{"compound": "Cu₃As₂O₈", "space_group": "P-1", "system": "-0.75% uniaxial strain along [100]", "method": "PET-OMat-S (machine-learned potential)", "remark": "not the ground state", "energy relative to the unstrained structure [meV/atom]": 0.159, "uniaxial stress σ (positive in tension) [GPa]": -0.529}
{"compound": "xenon (Xe)", "space_group": "Fm-3m", "method": "rev-vdW-DF2", "mean atomic volume [Å3/atom]": 60}